Computed values

rhombohedral Ga7P3As4 [R3m], v_As^{0} (site 2 of 4), cell size N_atoms = 42 | r²SCAN | mean outward shift of the defect site's first shell of neighbours -0.280 Å | largest shift of a host atom 0.619 Å
orthorhombic ZnCrAlS4 [Imma], Al_Zn^{0}, cell size N_atoms = 28 | r²SCAN | mean outward shift of the defect site's first shell of neighbours -0.052 Å | largest shift of a host atom 0.061 Å
triclinic Ta2Mo13 [P-1], v_Mo^{0} (site 4 of 7), cell size N_atoms = 30 | r²SCAN | mean outward shift of the defect site's first shell of neighbours -0.008 Å | largest shift of a host atom 0.038 Å
hexagonal LaZnSi [P6_3/mmc], v_Zn^{0}, cell size N_atoms = 24 | r²SCAN | mean outward shift of the defect site's first shell of neighbours -0.004 Å | largest shift of a host atom 0.082 Å
tetragonal Zr2Nb [P4/nmm], v_Nb^{0}, cell size N_atoms = 24 | r²SCAN | mean outward shift of the defect site's first shell of neighbours -0.027 Å | largest shift of a host atom 0.103 Å
Y5Pt2Ag [I4/mcm], neutral Pt vacancy, 32-atom cell | r²SCAN | mean outward shift of the defect site's first shell of neighbours 0.023 Å | largest shift of a host atom 0.066 Å
W4MoS10 [R3m], neutral W vacancy (site 4 of 4), 45-atom cell | r2SCAN+D3(BJ) | mean outward shift of the defect site's first shell of neighbours 0.007 Å | largest shift of a host atom 0.348 Å
orthorhombic MgCdZn2O4 [Cmmm], v_Cd^{0}, cell size N_atoms = 32 | r²SCAN | mean outward shift of the defect site's first shell of neighbours 0.056 Å | largest shift of a host atom 0.134 Å
monoclinic Mo2P3As [Cm], v_As^{0}, cell size N_atoms = 36 | r²SCAN | mean outward shift of the defect site's first shell of neighbours -0.051 Å | largest shift of a host atom 0.326 Å
orthorhombic Zr3WN6 [Cmc2_1], v_W^{0}, cell size N_atoms = 40 | PBEsol | mean outward shift of the defect site's first shell of neighbours -0.450 Å | largest shift of a host atom 1.807 Å
monoclinic LaHS2 [P2_1/m], v_S^{0} (next to 4 La), cell size N_atoms = 32 | r²SCAN | mean outward shift of the defect site's first shell of neighbours 0.097 Å | largest shift of a host atom 0.113 Å
orthorhombic NbWMoCo5 [Amm2], Mo_W^{0}, cell size N_atoms = 32 | r²SCAN | mean outward shift of the defect site's first shell of neighbours 0.001 Å | largest shift of a host atom 0.022 Å
hexagonal KHBr2 [P6_3/mmc], v_Br^{0}, cell size N_atoms = 32 | HSE06 | mean outward shift of the defect site's first shell of neighbours -0.901 Å | largest shift of a host atom 0.901 Å
ScZrSnC [P-3m1], neutral C vacancy (next to 6 Zr), 32-atom cell | r²SCAN | mean outward shift of the defect site's first shell of neighbours 0.074 Å | largest shift of a host atom 0.076 Å
tetragonal PtAlO4 [I4_1md], Pt_Al^{0}, cell size N_atoms = 24 | r²SCAN | mean outward shift of the defect site's first shell of neighbours 0.052 Å | largest shift of a host atom 0.067 Å
monoclinic In3Al2P4Sb [Cm], In_Al^{0} (next to 3 P and 1 Sb), cell size N_atoms = 30 | r²SCAN | mean outward shift of the defect site's first shell of neighbours 0.139 Å | largest shift of a host atom 0.156 Å
rhombohedral La6TaO12 [R-3], v_La^{0}, cell size N_atoms = 38 | r²SCAN | mean outward shift of the defect site's first shell of neighbours 0.296 Å | largest shift of a host atom 0.529 Å
CaAu2 [Imma], neutral Au vacancy, 24-atom cell | r²SCAN | mean outward shift of the defect site's first shell of neighbours -0.177 Å | largest shift of a host atom 1.420 Å
tetragonal MgRu4FeGa2 [P4/mmm], Mg_Ga^{0} (14-fold site), cell size N_atoms = 32 | PBEsol (remark: not the ground state) | mean outward shift of the defect site's first shell of neighbours 0.021 Å | largest shift of a host atom 0.049 Å
tetragonal Ga3Al2N2P3 [I-4m2], N_P^{0} (next to 4 Ga), cell size N_atoms = 50 | HSE06 | mean outward shift of the defect site's first shell of neighbours -0.293 Å | largest shift of a host atom 0.341 Å
triclinic Cd5Hg2ZnS8 [P1], Hg_Cd^{0} (site 4 of 5), cell size N_atoms = 32 | HSE06 | mean outward shift of the defect site's first shell of neighbours 0.013 Å | largest shift of a host atom 0.014 Å
hexagonal SrCaNI [P6_3mc], v_I^{0}, cell size N_atoms = 32 | r²SCAN | mean outward shift of the defect site's first shell of neighbours -0.032 Å | largest shift of a host atom 0.036 Å
tetragonal LaNiRuGe2 [I-4m2], Ni_Ru^{0}, cell size N_atoms = 25 | r²SCAN | mean outward shift of the defect site's first shell of neighbours -0.079 Å | largest shift of a host atom 0.083 Å
rhombohedral Pt3Te8 [R-3], v_Pt^{0}, cell size N_atoms = 33 | r²SCAN | mean outward shift of the defect site's first shell of neighbours -0.048 Å | largest shift of a host atom 0.188 Å
monoclinic Mg3Zn4O7 [C2/m], v_Zn^{0} (site 1 of 2), cell size N_atoms = 42 | r²SCAN | mean outward shift of the defect site's first shell of neighbours 0.138 Å | largest shift of a host atom 0.195 Å
cubic MgZrRhIn [F-43m], v_Zr^{0}, cell size N_atoms = 32 | r²SCAN | mean outward shift of the defect site's first shell of neighbours -0.453 Å | largest shift of a host atom 0.962 Å
orthorhombic TaW2Mo [Imm2], v_Mo^{0}, cell size N_atoms = 36 | r²SCAN | mean outward shift of the defect site's first shell of neighbours -0.037 Å | largest shift of a host atom 0.072 Å
SnGe9Si6 [R3m], neutral Ge vacancy (site 5 of 9), 48-atom cell | r²SCAN | mean outward shift of the defect site's first shell of neighbours -0.343 Å | largest shift of a host atom 0.367 Å
rhombohedral In2Ga2S3Se [R3m], S_In^{0} (site 2 of 2), cell size N_atoms = 32 | r2SCAN+D3(BJ) | mean outward shift of the defect site's first shell of neighbours 0.185 Å | largest shift of a host atom 0.861 Å
tetragonal MnCo7 [P4/mmm], v_Co^{0} (site 4 of 4), cell size N_atoms = 32 | PBEsol | mean outward shift of the defect site's first shell of neighbours -0.022 Å | largest shift of a host atom 0.035 Å
antifluorite Li2S [Fm-3m], neutral Li vacancy, 48-atom cell | r²SCAN | mean outward shift of the defect site's first shell of neighbours 0.122 Å | largest shift of a host atom 0.177 Å
tetragonal K2NaIrCl6 [I4/m], v_K^{0}, cell size N_atoms = 30 | r²SCAN | mean outward shift of the defect site's first shell of neighbours 0.033 Å | largest shift of a host atom 0.138 Å